Relaxed structures from a DFT study of these cases:
- an O vacancy with added H near the interface of amorphous La2O3 on amorphous SiO2
- an O vacancy near the interface of amorphous La2O3 on amorphous SiO2

They can include metastable forms and reference structures, such as a clean host or a free molecule. Learned potentials proposed many of the starting structures, and made any amorphous part.

A periodic cell (HLa36O123Si35, charge +1), relaxed in r2SCAN:
195
Lattice="11 0 0 0 11 0 0 0 26.0342" pbc="T T T"
O 4.56 5.787 0.026
Si 1.36 3.896 0.053
La 4.894 10.464 0.053
O 5.72 8.111 0.281
O 0.927 8.203 0.333
La 1.327 0.869 0.47
O 7.4 10.838 0.566
O 9.959 0.452 0.812
La 8.717 2.985 0.755
O 2.731 3.359 0.815
O 0.116 3.306 0.908
La 10.323 6.435 0.851
O 3.014 10.454 1.11
La 2.808 7.059 1.37
O 6.071 3.29 1.522
O 8.784 4.977 2.168
O 5.378 10.586 2.444
O 9.492 8.315 2.55
La 7.23 9.007 2.472
O 0.913 6.118 2.552
La 6.451 5.358 2.728
O 1.272 0.91 2.933
O 8.573 2.038 2.852
O 4.095 5.74 2.934
La 10.038 0.034 3.275
La 2.697 3.841 3.288
La 6.299 1.6 3.38
O 2.76 8.31 3.384
La 3.139 10.62 3.473
O 6.387 7.503 4.035
O 3.959 2.148 4.086
La 9.588 3.896 4.201
La 0.154 7.557 4.167
O 7.935 10.235 4.423
O 6.898 4.076 4.501
O 0.956 3.675 4.822
La 4.013 7.131 4.946
O 0.343 9.825 4.884
O 10.108 1.632 5.05
O 3.548 4.915 5.602
O 9.95 5.788 5.631
La 1.273 1.491 5.705
O 6.316 1.464 5.711
O 1.768 7.312 6.001
La 7.45 8.493 6.071
La 5.323 3.506 6.186
O 2.974 10.703 6.154
La 8.402 0.971 6.416
La 1.392 5.106 6.706
O 5.316 8.158 6.914
La 1.273 9.349 7.03
O 8.71 3.068 7.588
O 1.566 2.759 7.658
O 7.343 10.278 7.656
O 10.649 0.221 7.827
La 8.772 5.597 7.791
O 8.956 7.94 7.821
La 4.861 10.493 7.764
O 6.215 4.897 8.054
O 5.033 1.96 8.303
O 10.889 5.163 8.588
O 2.91 9.048 8.582
O 2.872 5.396 8.859
La 10.595 2.657 9.05
La 4.644 6.94 9.011
La 9.295 9.848 9.177
La 3.209 2.961 9.316
La 7 2.961 9.276
O 5.108 9.448 10.017
O 8.877 1.345 10.062
O 8.502 4.589 10.139
La 1.138 5.963 10.412
O 0.215 8.735 10.55
O 1.155 3.591 10.666
La 2.545 9.662 10.735
O 2.652 1.112 10.806
O 6.093 6.701 11.093
O 3.144 7.265 11.136
O 4.168 3.787 11.525
O 8.51 9.809 11.456
O 6.505 2.359 11.638
La 6.382 8.868 11.704
La 8.064 5.385 12.128
La 8.568 1.165 12.25
Si 5.399 3.218 12.429
La 2.006 2.534 12.481
H 5.019 10.934 12.47
O 10.64 6.249 12.623
La 10.281 8.756 12.701
La 4.233 6.128 12.774
O 0.027 1.444 12.992
O 1.927 5.03 13.129
O 1.589 9.66 13.076
O 8.866 3.387 13.242
O 6.018 4.513 13.157
O 8.162 7.617 13.374
O 4.626 2.194 13.507
Si 4.841 0.612 13.783
Si 0.578 5.618 13.798
O 5.648 7.824 13.887
O 9.579 10.67 14.072
O 3.458 0.098 14.396
Si 10.66 0.797 14.45
Si 2.107 10.173 14.496
O 6.215 0.34 14.6
Si 7.103 7.764 14.604
Si 9.48 3.506 14.724
O 10.767 4.517 14.686
O 0.988 6.85 14.845
O 0.994 0.164 15.178
O 9.993 2.057 15.285
O 3.543 6.335 15.39
O 2.543 8.891 15.392
O 7.383 9.134 15.444
O 8.297 4.097 15.685
O 7.353 6.564 15.667
Si 2.248 7.345 15.73
Si 6.765 10.525 15.931
O 5.646 4.704 16.17
Si 7.235 5.118 16.358
Si 4.243 5.385 16.58
O 7.863 0.401 16.72
O 3.105 4.287 16.929
O 5.467 10.307 16.868
O 2.097 7.284 17.342
O 0.965 2.901 17.744
O 4.496 6.384 17.828
O 7.599 5.173 17.948
Si 8.301 1.166 18.074
O 9.907 1.346 18.164
O 7.575 2.608 18.179
Si 2.381 3.544 18.174
Si 3.356 7.413 18.382
O 3.932 8.901 18.444
Si 5.189 9.896 18.408
O 3.407 2.386 18.631
Si 10.761 2.577 18.785
O 9.76 3.853 18.928
Si 8.138 3.962 18.886
O 6.538 9.186 19.004
O 4.818 0.226 19.25
O 7.843 0.378 19.397
O 1.981 4.573 19.369
Si 3.755 1.309 19.784
O 2.91 6.958 19.839
Si 7.594 9.918 20.007
O 0.387 2.213 20.243
O 9.042 9.217 20.229
O 2.416 0.537 20.258
O 7.596 4.085 20.402
Si 2.529 5.551 20.532
O 4.397 2.16 21.009
Si 1.099 1.016 21.088
O 3.856 4.822 21.088
O 0.343 8.233 21.2
O 0.021 10.827 21.164
Si 10.253 9.422 21.316
O 6.79 10.074 21.391
O 1.501 5.956 21.727
Si 4.394 3.527 21.87
Si 7.447 3.834 21.985
Si 1.344 7.504 22.25
O 2.871 8.11 22.256
O 5.873 3.849 22.393
O 1.645 1.523 22.526
O 8.035 2.39 22.468
O 8.13 5.038 22.8
O 9.54 9.402 22.756
Si 6.304 10.085 22.899
O 4.752 9.702 23.145
O 3.488 3.33 23.202
O 6.4 0.562 23.547
Si 3.871 8.372 23.48
Si 2.455 2.172 23.774
O 4.908 7.193 23.84
O 0.82 7.783 23.753
O 7.172 9.031 23.765
Si 7.577 1.662 23.857
Si 8.756 8.708 23.959
O 8.999 7.132 24.06
Si 8.309 5.671 24.275
O 8.813 0.859 24.553
O 1.349 2.958 24.687
O 0.967 10.354 24.746
O 3.378 1.319 24.793
O 7 2.712 24.91
O 3.036 8.666 24.854
Si 1.328 8.835 24.95
O 6.873 5.946 25.02
O 9.223 4.865 25.284
Si 5.537 6.837 25.323
O 9.195 9.323 25.384
La 4.871 3.513 25.663
O 1.371 5.471 25.89
Si 8.837 10.847 25.872

A periodic cell (HLa36O123Si35, charge -1), relaxed in r2SCAN:
195
Lattice="11 0 0 0 11 0 0 0 26.0342" pbc="T T T"
Si 1.359 3.891 0.055
La 4.888 10.442 0.097
O 5.701 8.089 0.267
O 0.948 8.201 0.346
La 1.324 0.867 0.481
O 7.394 10.826 0.578
O 9.96 0.423 0.812
La 8.715 2.992 0.778
O 2.721 3.339 0.821
O 0.111 3.289 0.892
La 10.322 6.44 0.9
O 3.002 10.456 1.113
La 2.817 7.03 1.4
O 6.093 3.274 1.515
O 8.792 4.965 2.185
O 5.368 10.559 2.447
O 9.493 8.252 2.532
La 7.237 8.985 2.49
O 0.92 6.104 2.571
La 6.455 5.345 2.748
O 8.591 2.042 2.839
O 1.274 0.922 2.914
O 4.094 5.703 2.918
La 10.045 0.034 3.295
La 2.688 3.795 3.34
La 6.333 1.557 3.411
O 2.785 8.298 3.388
La 3.11 10.631 3.521
O 6.383 7.484 4.025
O 4.024 2.131 4.052
La 0.162 7.54 4.208
La 9.572 3.883 4.265
O 7.917 10.24 4.374
O 6.93 4.094 4.507
O 0.953 3.634 4.876
O 0.336 9.806 4.868
O 10.078 1.609 5.039
La 4.021 7.122 4.968
O 3.557 4.876 5.57
O 9.983 5.81 5.61
O 6.395 1.513 5.712
La 1.198 1.466 5.855
O 1.798 7.306 6.017
La 7.426 8.53 6.096
O 2.935 10.714 6.091
La 5.348 3.516 6.201
La 8.459 0.99 6.513
La 1.431 5.097 6.758
O 5.276 8.186 6.868
La 1.253 9.329 7.077
O 8.8 3.138 7.513
O 7.327 10.281 7.64
O 10.662 0.192 7.729
O 1.505 2.787 7.737
La 8.813 5.637 7.794
O 8.986 7.98 7.772
La 4.83 10.481 7.8
O 6.291 4.954 8.011
O 5.026 2.01 8.272
O 10.936 5.245 8.6
O 2.856 9.378 8.623
O 2.907 5.405 8.833
La 4.758 6.9 9.118
La 10.575 2.801 9.21
La 7.035 2.974 9.211
La 9.306 9.845 9.216
La 3.197 2.981 9.369
O 5.211 9.225 9.881
O 8.833 1.345 9.985
O 8.616 4.577 10.073
La 1.169 6.018 10.464
O 0.214 8.724 10.52
O 1.187 3.648 10.72
O 2.629 1.138 10.788
La 2.578 9.718 10.851
O 6.054 6.587 11.143
O 3.138 7.277 11.115
O 8.543 9.778 11.431
O 6.677 2.854 11.523
O 4.143 3.855 11.519
La 6.303 9.014 11.805
H 6.338 0.299 12.024
La 7.925 5.302 12.086
La 8.423 1.151 12.232
Si 5.383 3.249 12.406
La 2.116 2.505 12.573
O 10.691 6.259 12.625
La 10.238 8.748 12.701
La 4.225 6.146 12.821
O 0.106 1.495 13.026
O 1.485 9.648 13.09
O 4.709 1.963 13.155
O 1.938 5.004 13.239
O 8.846 3.396 13.264
O 5.865 4.486 13.332
Si 4.789 0.263 13.384
O 8.162 7.552 13.385
Si 0.574 5.631 13.836
O 5.66 7.71 13.956
O 9.519 10.743 13.999
O 3.293 0.299 14.271
Si 10.635 0.822 14.429
Si 2.074 10.243 14.464
O 6.037 0.233 14.561
Si 7.125 7.72 14.626
Si 9.458 3.521 14.737
O 10.71 4.579 14.739
O 0.984 6.888 14.868
O 0.887 0.101 15.218
O 9.986 2.077 15.296
O 2.583 8.95 15.345
O 3.53 6.379 15.439
O 7.385 9.118 15.428
O 8.265 4.066 15.727
O 7.41 6.565 15.739
Si 2.248 7.423 15.72
Si 6.661 10.494 15.847
O 5.63 4.749 16.251
Si 7.233 5.116 16.393
O 7.749 0.42 16.642
Si 4.223 5.433 16.618
O 5.454 10.182 16.898
O 3.084 4.333 16.976
O 2.07 7.389 17.338
O 0.958 2.881 17.727
O 4.449 6.429 17.88
Si 8.257 1.14 17.983
O 7.6 5.156 17.991
O 9.87 1.323 18.077
O 7.544 2.582 18.186
Si 2.363 3.532 18.179
Si 3.296 7.451 18.411
Si 5.183 9.868 18.443
O 3.397 2.374 18.616
O 3.89 8.923 18.58
Si 10.736 2.523 18.736
O 9.75 3.802 18.927
Si 8.129 3.922 18.891
O 6.5 9.14 19.098
O 4.851 0.241 19.246
O 7.86 0.324 19.313
O 1.944 4.505 19.42
Si 3.773 1.31 19.77
O 2.788 6.937 19.833
Si 7.596 9.916 20.011
O 0.356 2.13 20.193
O 2.446 0.528 20.265
O 9.034 9.195 20.254
O 7.602 4.043 20.416
Si 2.492 5.525 20.544
O 4.405 2.182 20.989
Si 1.108 0.986 21.071
O 3.856 4.844 21.083
O 0.304 8.171 21.228
O 0.066 10.767 21.163
Si 10.25 9.392 21.332
O 6.849 10.188 21.414
O 1.486 5.911 21.768
Si 4.389 3.541 21.861
Si 7.441 3.802 21.996
O 2.848 8.084 22.249
Si 1.327 7.466 22.274
O 5.866 3.858 22.395
O 1.625 1.534 22.507
O 8 2.345 22.474
O 8.148 4.989 22.812
O 9.545 9.42 22.776
Si 6.295 10.102 22.896
O 4.743 9.686 23.06
O 3.474 3.332 23.181
Si 3.864 8.373 23.455
O 6.357 0.554 23.608
O 7.157 9.029 23.743
Si 2.443 2.175 23.762
O 4.9 7.195 23.819
O 0.82 7.763 23.777
Si 7.555 1.643 23.881
O 8.981 7.127 23.998
Si 8.74 8.704 23.952
Si 8.31 5.667 24.272
O 8.794 0.83 24.555
O 1.345 2.968 24.674
O 0.951 10.342 24.743
O 3.364 1.316 24.773
O 3.042 8.687 24.83
O 7.005 2.72 24.915
O 6.866 5.95 24.994
Si 1.334 8.831 24.961
O 9.223 4.892 25.3
Si 5.521 6.823 25.302
O 9.167 9.296 25.39
La 4.862 3.484 25.698
O 1.374 5.465 25.901
Si 8.828 10.827 25.883
O 4.542 5.764 26.02

A periodic cell (HLa36O123Si35, net moment 1 μB), relaxed in r2SCAN:
195
Lattice="11 0 0 0 11 0 0 0 26.0342" pbc="T T T"
O 4.563 5.773 0.018
Si 1.366 3.897 0.058
La 4.895 10.451 0.08
O 5.723 8.097 0.283
O 0.944 8.207 0.352
La 1.332 0.871 0.479
O 7.403 10.838 0.581
O 9.966 0.445 0.81
La 8.726 2.991 0.769
O 2.734 3.35 0.818
O 0.123 3.303 0.911
La 10.329 6.44 0.882
O 3.012 10.458 1.113
La 2.818 7.045 1.389
O 6.086 3.279 1.515
O 8.793 4.974 2.178
O 5.375 10.57 2.444
O 9.498 8.281 2.542
La 7.239 8.994 2.477
O 0.923 6.109 2.566
La 6.453 5.353 2.73
O 8.585 2.042 2.845
O 1.278 0.914 2.927
O 4.096 5.723 2.928
La 10.044 0.032 3.282
La 2.689 3.821 3.313
La 6.319 1.58 3.384
O 2.774 8.308 3.388
La 3.13 10.628 3.501
O 6.389 7.493 4.021
O 3.999 2.148 4.066
La 9.577 3.892 4.236
La 0.161 7.548 4.191
O 7.929 10.239 4.395
O 6.916 4.087 4.495
O 0.953 3.654 4.851
O 0.329 9.816 4.886
O 10.093 1.618 5.035
La 4.021 7.13 4.956
O 3.55 4.897 5.577
O 9.97 5.808 5.615
O 6.356 1.493 5.7
La 1.231 1.476 5.782
O 1.786 7.312 6.014
La 7.45 8.508 6.072
O 2.949 10.706 6.113
La 5.332 3.513 6.177
La 8.427 0.983 6.449
La 1.42 5.1 6.732
O 5.303 8.172 6.875
La 1.254 9.337 7.056
O 8.771 3.115 7.532
O 7.344 10.275 7.624
O 1.546 2.768 7.696
O 10.657 0.246 7.789
La 8.811 5.635 7.789
O 9.005 7.978 7.78
La 4.848 10.476 7.763
O 6.255 4.954 8.013
O 5.036 1.993 8.273
O 10.92 5.192 8.59
O 2.898 9.203 8.583
O 2.892 5.389 8.84
La 10.585 2.706 9.111
La 4.707 6.926 9.052
La 7.024 2.997 9.21
La 9.294 9.864 9.187
La 3.212 2.963 9.339
O 5.21 9.296 9.892
O 8.826 1.35 10.018
O 8.557 4.615 10.092
La 1.158 5.96 10.439
O 0.21 8.763 10.522
O 1.171 3.593 10.684
O 2.679 1.114 10.813
La 2.548 9.67 10.779
O 6.069 6.652 11.126
O 3.126 7.261 11.106
O 8.511 9.809 11.432
O 6.599 2.671 11.532
O 4.132 3.852 11.517
La 6.34 8.925 11.746
La 7.981 5.343 12.098
La 8.447 1.158 12.232
Si 5.379 3.268 12.394
La 2.046 2.509 12.521
O 10.652 6.266 12.614
H 4.563 10.276 12.56
La 10.253 8.765 12.687
La 4.211 6.158 12.802
O 0.024 1.474 12.964
O 1.533 9.666 13.064
O 1.91 5.017 13.179
O 4.668 2.067 13.281
O 8.83 3.388 13.251
O 5.918 4.521 13.255
O 8.154 7.589 13.368
Si 4.87 0.45 13.575
Si 0.557 5.636 13.813
O 5.652 7.767 13.933
O 9.541 10.706 14.029
O 3.393 0.221 14.3
Si 10.639 0.817 14.408
Si 2.107 10.227 14.451
Si 7.117 7.733 14.615
O 6.072 0.263 14.675
Si 9.451 3.514 14.725
O 10.705 4.57 14.708
O 0.98 6.883 14.848
O 0.956 0.167 15.155
O 9.994 2.072 15.274
O 2.57 8.936 15.345
O 3.522 6.364 15.421
O 7.393 9.108 15.45
O 8.26 4.055 15.712
O 7.396 6.547 15.691
Si 2.241 7.405 15.718
Si 6.703 10.468 15.943
O 5.622 4.74 16.223
Si 7.226 5.107 16.377
Si 4.218 5.423 16.611
O 7.797 0.386 16.708
O 5.465 10.168 16.942
O 3.082 4.323 16.974
O 2.07 7.375 17.332
O 0.962 2.878 17.742
O 4.45 6.426 17.863
Si 8.277 1.14 18.045
O 7.594 5.153 17.971
O 9.886 1.327 18.119
O 7.555 2.581 18.2
Si 2.371 3.525 18.188
Si 3.295 7.439 18.411
Si 5.181 9.856 18.491
O 3.411 2.368 18.616
O 3.888 8.911 18.591
Si 10.745 2.541 18.764
O 9.752 3.819 18.928
Si 8.13 3.934 18.894
O 6.509 9.137 19.125
O 4.846 0.232 19.28
O 7.861 0.334 19.37
O 1.955 4.499 19.426
Si 3.769 1.312 19.786
O 2.789 6.928 19.831
Si 7.604 9.911 20.045
O 0.359 2.159 20.224
O 2.434 0.537 20.269
O 9.043 9.192 20.268
O 7.599 4.061 20.416
Si 2.493 5.522 20.553
O 4.397 2.187 21.002
Si 1.104 0.998 21.087
O 3.859 4.85 21.095
O 0.326 8.188 21.234
O 0.055 10.784 21.177
Si 10.26 9.397 21.346
O 6.848 10.166 21.443
O 1.485 5.913 21.772
Si 4.39 3.547 21.872
Si 7.442 3.814 21.997
Si 1.337 7.468 22.28
O 2.866 8.072 22.263
O 5.869 3.862 22.403
O 1.634 1.533 22.521
O 8.002 2.355 22.472
O 8.148 5.002 22.815
O 9.552 9.412 22.787
Si 6.301 10.098 22.925
O 4.749 9.685 23.104
O 3.477 3.34 23.195
Si 3.874 8.362 23.475
O 6.364 0.558 23.62
Si 2.448 2.18 23.771
O 4.915 7.188 23.84
O 0.826 7.766 23.782
O 7.167 9.031 23.776
Si 7.563 1.651 23.88
O 8.992 7.127 24.033
Si 8.751 8.704 23.971
Si 8.318 5.664 24.28
O 8.804 0.838 24.553
O 1.346 2.966 24.686
O 0.968 10.347 24.748
O 3.373 1.323 24.784
O 3.046 8.671 24.85
O 7.017 2.727 24.918
O 6.88 5.943 25.017
Si 1.338 8.832 24.965
O 9.239 4.878 25.296
Si 5.54 6.827 25.323
O 9.184 9.306 25.404
La 4.872 3.497 25.679
O 1.382 5.472 25.899
Si 8.836 10.839 25.883

A periodic cell (HLa36O123Si35, charge +2, net moment 1 μB), relaxed in r2SCAN:
195
Lattice="11 0 0 0 11 0 0 0 26.0342" pbc="T T T"
O 4.506 5.819 0.011
La 4.906 10.449 0.024
Si 1.334 3.9 0.173
O 5.775 8.105 0.28
O 0.927 8.203 0.357
La 1.362 0.834 0.493
O 7.42 10.896 0.628
La 8.729 3 0.704
O 9.993 0.455 0.813
O 2.726 3.407 0.923
La 10.267 6.502 0.852
O 0.099 3.305 1.045
O 3.04 10.412 1.096
La 2.75 6.976 1.392
O 5.929 3.264 1.633
O 8.726 5.05 2.106
La 7.24 8.985 2.424
O 5.402 10.547 2.425
O 0.727 6.018 2.646
O 9.537 8.438 2.671
O 8.656 2.089 2.799
La 6.499 5.293 2.889
O 1.353 0.859 3.001
O 4.111 5.775 2.958
La 10.065 0.025 3.272
La 6.443 1.529 3.337
La 2.985 3.787 3.367
O 2.587 8.239 3.407
La 3.204 10.525 3.473
La 10.027 3.968 3.911
O 6.409 7.52 4.056
La 0.217 7.585 4.26
O 7.902 10.435 4.307
O 4.111 2.03 4.39
O 6.838 3.847 4.563
O 1.231 3.599 4.798
O 10.171 1.76 4.998
La 4.012 7.236 5.005
O 0.267 9.889 5.098
O 3.7 4.971 5.607
O 10.125 5.668 5.564
O 5.903 1.174 5.697
La 1.277 1.443 5.726
O 3.118 10.292 5.927
La 7.441 8.607 6.042
O 1.822 7.375 6.206
La 8.434 1.141 6.33
La 5.348 3.532 6.316
La 1.534 5.051 6.779
O 5.316 8.163 6.915
La 1.336 9.465 7.101
O 7.415 10.423 7.549
O 1.557 2.707 7.645
O 8.601 3.077 7.611
La 4.869 10.579 7.616
O 10.442 0.429 7.681
La 8.867 5.597 7.729
O 8.907 7.955 7.716
O 6.321 5.012 8.038
O 5.12 2.034 8.323
O 10.954 5.095 8.583
O 2.695 10.819 8.663
O 2.952 5.333 8.791
La 10.549 2.659 9.04
La 4.853 6.701 8.984
La 9.272 9.933 9.097
La 3.094 2.321 9.425
La 7.008 3.029 9.389
O 4.95 9.214 9.818
O 8.839 1.378 10.086
O 8.553 4.633 10.142
La 1.339 5.717 10.432
O 0.26 8.983 10.366
O 1.21 3.365 10.682
La 2.572 9.732 10.735
O 6.163 6.65 11.064
O 3.173 7.188 11.075
O 2.821 0.991 11.33
O 8.442 9.788 11.339
O 4.125 3.725 11.503
La 6.329 8.839 11.587
O 6.456 2.291 11.663
La 8.099 5.408 12.156
La 8.52 1.133 12.27
Si 5.353 3.188 12.427
H 5.105 10.946 12.466
O 10.636 6.28 12.608
La 10.284 8.775 12.561
La 1.994 2.551 12.704
La 4.246 6.125 12.775
O 10.98 1.403 12.945
O 1.579 9.576 13.045
O 6.002 4.502 13.103
O 1.919 5.069 13.066
O 8.83 3.358 13.218
O 8.158 7.684 13.312
O 4.616 2.197 13.562
Si 4.848 0.602 13.775
Si 0.567 5.629 13.774
O 5.653 7.852 13.807
O 9.585 10.593 14.029
O 3.478 0.022 14.359
Si 10.645 0.744 14.404
Si 2.111 10.123 14.452
O 6.213 0.351 14.619
O 10.798 4.44 14.588
Si 7.103 7.796 14.551
Si 9.476 3.467 14.688
O 0.974 6.792 14.877
O 1.012 0.156 15.105
O 9.97 2.005 15.239
O 3.543 6.31 15.387
O 2.521 8.854 15.376
O 7.342 9.129 15.453
O 7.358 6.546 15.563
O 8.331 4.104 15.663
Si 2.241 7.312 15.739
Si 6.756 10.534 15.948
O 5.661 4.707 16.151
Si 7.252 5.126 16.32
Si 4.255 5.37 16.583
O 7.881 0.395 16.72
O 3.128 4.262 16.94
O 5.472 10.347 16.909
O 2.105 7.263 17.349
O 0.961 2.912 17.757
O 4.505 6.375 17.827
O 7.612 5.192 17.913
Si 8.299 1.181 18.07
O 9.904 1.363 18.177
O 7.574 2.626 18.158
Si 2.38 3.547 18.192
Si 3.367 7.407 18.383
O 3.934 8.899 18.433
Si 5.177 9.912 18.438
O 3.387 2.389 18.686
Si 10.753 2.597 18.801
O 9.751 3.872 18.936
Si 8.129 3.982 18.871
O 6.523 9.203 19.046
O 4.779 0.219 19.304
O 7.825 0.406 19.396
O 1.972 4.599 19.363
Si 3.729 1.312 19.84
O 2.928 6.968 19.849
Si 7.582 9.955 20.027
O 2.389 0.554 20.336
O 0.374 2.244 20.266
O 9.028 9.259 20.271
O 7.572 4.095 20.391
Si 2.513 5.568 20.535
Si 1.068 1.06 21.141
O 4.369 2.162 21.071
O 3.818 4.823 21.119
O 0.339 8.283 21.228
O 10.984 10.879 21.237
Si 10.237 9.46 21.357
O 6.785 10.139 21.417
O 1.472 5.98 21.718
Si 4.366 3.542 21.908
Si 7.421 3.855 21.977
Si 1.332 7.522 22.259
O 2.865 8.112 22.272
O 5.853 3.875 22.409
O 8 2.411 22.489
O 1.596 1.593 22.585
O 8.118 5.052 22.797
O 9.533 9.407 22.803
Si 6.281 10.118 22.913
O 4.731 9.721 23.165
O 3.471 3.366 23.26
Si 3.873 8.37 23.485
O 6.365 0.586 23.595
Si 2.425 2.218 23.829
O 4.936 7.211 23.839
O 0.818 7.774 23.775
O 7.147 9.072 23.79
Si 7.545 1.687 23.877
Si 8.723 8.725 23.99
O 8.944 7.148 24.116
Si 8.287 5.665 24.281
O 8.789 0.893 24.582
O 3.355 1.355 24.843
O 1.335 2.976 24.798
O 0.983 10.344 24.772
O 6.974 2.731 24.945
O 3.043 8.639 24.871
O 6.84 5.885 25.037
Si 1.339 8.821 24.965
O 9.237 4.873 25.274
Si 5.535 6.835 25.328
O 9.158 9.335 25.426
La 4.851 3.545 25.687
Si 8.84 10.874 25.895
O 1.315 5.474 25.988

A periodic cell (HLa36O123Si35, charge +3), relaxed in r2SCAN:
195
Lattice="11 0 0 0 11 0 0 0 26.0342" pbc="T T T"
La 4.889 10.477 0.002
Si 1.439 3.849 0.071
O 4.666 5.779 0.153
O 5.764 8.127 0.299
O 0.923 8.124 0.363
La 1.352 0.816 0.47
O 7.413 10.882 0.593
La 8.72 2.96 0.707
O 9.973 0.469 0.825
La 10.453 6.232 0.752
O 2.769 3.269 0.862
O 0.128 3.428 0.93
O 3.03 10.412 1.129
La 2.869 7.092 1.384
O 6.108 3.269 1.52
O 8.795 5.019 2.135
La 7.216 9.019 2.413
O 5.398 10.588 2.445
O 0.975 6.052 2.576
La 6.451 5.336 2.701
O 8.626 2.073 2.835
O 9.519 8.578 2.781
O 1.297 0.9 2.997
O 4.105 5.744 2.978
La 10.031 0.034 3.277
La 6.36 1.583 3.343
La 2.704 3.864 3.304
O 2.737 8.315 3.422
La 3.189 10.632 3.487
O 6.408 7.517 4.007
O 4.009 2.155 4.112
La 0.22 7.57 4.144
La 9.62 3.943 4.156
O 7.869 10.397 4.393
O 6.94 4.017 4.495
O 0.977 3.668 4.847
La 4.049 7.154 4.964
O 0.329 9.867 5.005
O 10.059 1.682 5.059
O 3.58 4.916 5.627
O 10.002 5.815 5.613
O 6.18 1.355 5.731
La 1.228 1.487 5.755
O 1.791 7.345 6.041
La 7.483 8.553 6.016
O 2.963 10.722 6.139
La 5.36 3.556 6.204
La 8.374 1.058 6.418
La 1.409 5.117 6.739
O 5.353 8.222 6.858
La 1.285 9.349 7.07
O 8.648 3.118 7.588
O 7.371 10.348 7.631
O 1.539 2.775 7.69
La 4.892 10.571 7.669
O 10.605 0.304 7.777
La 8.781 5.648 7.795
O 8.96 7.995 7.777
O 6.207 4.992 8.037
O 5.053 2.032 8.285
O 10.893 5.202 8.594
O 2.969 9.199 8.577
O 2.885 5.4 8.863
La 4.7 6.919 9.008
La 10.563 2.72 9.087
La 9.29 9.903 9.175
La 6.993 3.011 9.325
La 3.19 2.949 9.352
O 5.075 9.399 9.92
O 8.848 1.386 10.068
O 8.509 4.636 10.123
La 1.173 5.96 10.455
O 0.236 8.859 10.51
O 1.149 3.602 10.678
La 2.498 9.714 10.814
O 2.644 1.124 10.856
O 6.104 6.731 11.057
O 3.145 7.3 11.135
O 8.468 9.82 11.428
O 4.147 3.808 11.531
O 6.487 2.383 11.648
La 6.358 8.872 11.699
La 8.065 5.411 12.153
La 8.542 1.185 12.277
Si 5.378 3.242 12.441
La 1.988 2.566 12.538
H 5.022 10.96 12.479
O 10.622 6.293 12.627
La 10.247 8.787 12.706
La 4.207 6.152 12.809
O 0.022 1.444 12.989
O 6.004 4.548 13.144
O 1.905 5.079 13.093
O 1.556 9.649 13.097
O 8.864 3.403 13.221
O 8.124 7.651 13.342
O 4.607 2.218 13.515
Si 4.826 0.633 13.798
Si 0.562 5.653 13.801
O 5.63 7.853 13.857
O 9.564 10.678 14.054
O 3.427 0.113 14.371
Si 10.647 0.803 14.452
Si 2.089 10.174 14.516
O 6.193 0.364 14.618
Si 7.081 7.787 14.598
Si 9.47 3.519 14.713
O 10.771 4.515 14.654
O 0.977 6.863 14.859
O 0.972 0.166 15.185
O 9.967 2.063 15.268
O 3.528 6.337 15.397
O 2.54 8.896 15.402
O 7.366 9.155 15.422
O 7.334 6.573 15.636
O 8.287 4.122 15.654
Si 2.238 7.351 15.754
Si 6.744 10.535 15.948
O 5.635 4.715 16.158
Si 7.221 5.13 16.35
Si 4.229 5.378 16.591
O 7.849 0.392 16.741
O 3.095 4.275 16.924
O 5.444 10.292 16.87
O 2.089 7.287 17.361
O 0.959 2.89 17.75
O 4.481 6.372 17.841
O 7.598 5.171 17.934
Si 8.293 1.16 18.097
O 9.899 1.341 18.171
O 7.567 2.603 18.182
Si 2.376 3.532 18.177
Si 3.349 7.405 18.406
Si 5.185 9.887 18.419
O 3.93 8.89 18.468
O 3.408 2.381 18.639
Si 10.754 2.572 18.794
O 9.752 3.848 18.935
Si 8.131 3.961 18.88
O 6.545 9.183 18.996
O 4.82 0.219 19.258
O 7.845 0.371 19.425
O 1.98 4.564 19.37
Si 3.754 1.3 19.787
O 2.905 6.946 19.863
Si 7.591 9.903 20.016
O 2.414 0.529 20.263
O 0.383 2.208 20.254
O 9.035 9.203 20.267
O 7.575 4.086 20.395
Si 2.518 5.533 20.541
O 4.391 2.143 21.025
Si 1.095 1.005 21.087
O 3.833 4.802 21.122
O 0.354 8.23 21.232
O 0.015 10.821 21.18
Si 10.256 9.413 21.337
O 6.764 10.032 21.397
O 1.488 5.933 21.739
Si 4.39 3.508 21.883
Si 7.435 3.839 21.975
Si 1.347 7.476 22.266
O 2.882 8.069 22.302
O 5.867 3.842 22.412
O 1.644 1.496 22.54
O 8.029 2.398 22.475
O 8.114 5.058 22.781
O 9.568 9.389 22.796
Si 6.319 10.031 22.913
O 3.508 3.288 23.239
O 4.772 9.65 23.228
Si 3.879 8.316 23.525
O 6.433 0.509 23.568
Si 7.579 1.647 23.847
Si 2.472 2.121 23.777
O 0.826 7.732 23.782
O 7.192 8.969 23.767
O 4.904 7.129 23.906
Si 8.78 8.686 23.986
O 9.051 7.112 24.128
Si 8.331 5.655 24.258
O 8.831 0.886 24.575
O 1.378 2.889 24.734
O 3.388 1.251 24.799
O 0.965 10.294 24.807
O 6.981 2.681 24.913
O 3.038 8.615 24.903
Si 1.329 8.771 24.978
O 6.92 5.932 25.055
O 9.252 4.79 25.22
Si 5.591 6.827 25.369
O 9.178 9.329 25.419
La 4.893 3.519 25.637
O 1.536 5.423 25.876
Si 8.846 10.861 25.88
